Compound & Symmetry & System & Theory & Remark & Result \\
\hline
Cs4Au7Sn2 & R-3m & - & r2SCAN & - & lattice parameter a (hexagonal setting) 6.932 Å; lattice parameter c (hexagonal setting) 29.615 Å \\
InGaZnO$_{4}$ (amorphous, quench rate = 3 K/ps) & - & O atom (bonded to 2 In and 1 Ga at 1.83 to 2.18 Å), no defects, quench #3 & r2SCAN & such values missed their lab check; a learned potential made the glass & electric quadrupole coupling constant C_Q of the O-17 nucleus 4.57 MHz; electric-field-gradient (EFG) asymmetry η 0.85 \\
dissociation of adsorbed BH$_{2}$ into adsorbed BH and H on Ni(111) & - & - & harmonic transition-state theory on RPBE//rev-vdW-DF2 & - & 200 °C forward rate constant, log10(k/s⁻¹) 12.2; 300 °C forward rate constant, log10(k/s⁻¹) 12.4; 400 °C forward rate constant, log10(k/s⁻¹) 12.6; 300 °C reverse rate constant per site at unit coverages, log10(k/s⁻¹) 10.9 \\
monoclinic ZrO2 & P21/c & Cr on Zr's site, in its lowest form at each charge & r2SCAN & not checked against measurements & relaxation volume ΔV$_{rel}$ of the -1 charge state, Fermi energy at the valence band edge -2.0 Å³; relaxation volume ΔV$_{rel}$ of the -1 charge state, Fermi energy at the conduction band edge -2.1 Å³ \\
hydroxylated (0001) surface of α-Al$_{2}$O$_{3}$ at a bridging OH coverage of 15.3 nm⁻² & - & band of the O-H stretch of hydrogen-bonded OH bonded to two Al (one mode per cell) at the reacting site after the step O-HfCl3* + H2O → O-HfCl2(OH)* + HCl (earlier: HfCl4 binds at O-H and loses Cl as HCl), in-plane cell area of 1.4 nm² & PBEsol & the product may have lower forms & bond length averaged over the stretching bonds 0.984 Å \\
isolated neutral S–Cu diatomic system & - & collision: head-on, energy: CM frame, electronic state: lowest found & scalar-relativistic PBE0 & not checked against measurements & r$_{min}$ at 1 eV 1.560 Å; r$_{min}$ at 3 eV 1.489 Å; r$_{min}$ at 10 eV 1.339 Å; r$_{min}$ at 30 eV 1.136 Å; r$_{min}$ at 100 eV 0.885 Å; r$_{min}$ at 300 eV 0.687 Å \\
gaseous BiPh2 & - & name: diphenylbismuth & ωB97M-V//ωB97X-D3(BJ) & - & Bi 6p character of the vertically ionized orbital 84 %; C 2p character of the vertically ionized orbital 16 %; r.m.s. radius of the orbital that loses an electron on vertical ionisation 2.2 Å \\
Pt(111) surface, no adsorbates or surface termination groups & - & reaction MoO2Cl* → MoO2* + Cl* (further dissociation; following MoO2Cl2 → MoO2Cl* + Cl*; the grafted Mo is bonded to three Pt of the surface), A = 1.07 nm² per surface cell & r2SCAN+rVV10 & its electronic state is in doubt & ZPE correction to E$_{a}$ -0.01 eV; ΔE$_{ZPE}$ of the reaction -0.01 eV \\
tetragonal (P42/nmc) Hf0.5Zr0.5O2 with Y on 6.25% of the cation sites and compensating vacancies on 1.56% of the O sites & - & clamped to the polar phase's (001) plane at -1% biaxial strain, in its own lowest orientation, one quasi-random Hf15Zr15Y2O63 cell & r2SCAN+rVV10 & not checked against measurements & mean optical dielectric constant 4.87 \\
reaction NbF$_{5}$(AsH$_{3}$)(g) → NbF$_{4}$(AsH$_{3}$)(g) + F(g) & - & - & B2GP-PLYP-D3(BJ)//ωB97X-D3(BJ) & not checked against measurements & D_0 5.35 eV \\
gaseous TaCl5(py) & - & name: pentachloro(pyridine)tantalum & r2SCAN-D4//ωB97X-D3(BJ) & not checked against measurements & IE_v 9.49 eV; first adiabatic ionization energy 9.26 eV; E(neutral) − E(anion) with both at the neutral equilibrium geometry 1.97 eV; adiabatic electron affinity (EA_a) 2.17 eV; E(neutral) − E(anion) at the anion's equilibrium geometry 2.38 eV \\
(101)-oriented α-cristobalite SiO$_{2}$ with a single-silanol surface concentration of 4.9 × 10¹⁴ cm⁻² & - & O atom (in C2H6InO3; bonded to 2 O) of the adsorbed product of the step O-InMe2* + O3 → O-InMe(CH2-OOOH)* (earlier: InMe3 binds at O-H and loses Me as CH4), 0.61 nm⁻² coverage & PBEsol ΔSCF on r2SCAN+rVV10 geometries & its lab check passed, but had no case like this; the product may have lower forms; less sure, as electrons probably drifted into a level that the hole pulls down & E$_{B}$(O 1s) (adsorbate-free surface E$_{vac}$ = 0, calibrated to one experimental line) 540.29 eV; binding energy offset of the oxygen 1s photoemission peak from the substrate's own peak 2.35 eV \\
gas-phase dissociation SnH2(C2H4)⁺ → SnH2⁺ (as loosely held pieces) + C2H4 & - & - & ωB97M-V//ωB97X-D3(BJ) & not checked against measurements & D(0 K) 0.55 eV \\
dissociative electron capture by gaseous BCl$_{2}$I to give BCl$_{2}$⁻ and atomic iodine & - & - & r2SCAN-D4//ωB97X-D3(BJ) & not checked against measurements & E$_{th}$ (thermochemical, 0 K) 2.20 eV \\
a shorted capacitor of tetragonal (P4mm) BaTiO3 (001) between Ir(001) electrodes & - & 16 cation planes thick, ending in TiO2 below and BaO above, fcc Ir strained to fit the film, abrupt single-domain model & PBEsol on r2SCAN+rVV10 geometries & not checked against measurements & energy difference between the two polarisation directions (upward minus downward) -0.55 J m⁻² \\
SiFI adsorbed on the Si-terminated NiSi$_{2}$(111) surface & - & - & RPBE//rev-vdW-DF2 & the same calculation in rev-vdW-DF2 missed its lab check; some starts fell apart, so it may be short-lived & formation energy w.r.t. HF(g) + SiH$_{4}$(g) + HI(g) + H$_{2}$(g) -1.59 eV \\